First-principles data

formula  symmetry  system  method  volume [Å³/atom]
L21 VMn2Si  -  under an applied pressure of 7.5 GPa  HISS  10
Ta3Nb3Mo2WMn3  Imm2  -  GGA-PBEsol  15